First-principles data

Q: What does r2SCAN molecular dynamics give for the recoil ejection of F from the surface of fluorinated monoclinic HfO2(-111), with 18.3 F per nm² (kick along the outward normal to the F atom, which has 2 F-Hf bonds to the surface and lies 0.78 Å below the highest atom, 1.31 nm² cell at 0 K, one trajectory after a recoil of 8.674 eV)?
A: The outward normal displacement of F at t = 5.89 fs is 0.54 angstrom, the outward normal displacement of F at t = 12.54 fs is 1.07 angstrom, the outward normal displacement of F at t = 19.02 fs is 1.51 angstrom, the outward normal displacement of F at t = 28.17 fs is 2.04 angstrom, the outward normal displacement of F at t = 38.96 fs is 2.56 angstrom and the outward normal displacement of F at t = 51.13 fs is 3.08 angstrom.

Q: What does optB88-vdW//rev-vdW-DF2 give for the dissociation of CCHCHC* into CHCHC* and C* on Si-terminated C49 TiSi2(021) (lattice parameters a < c < b) (remark: not checked against measurements)?
A: The reaction energy E_rxn, non-interacting separate adsorbates is -0.51 eV.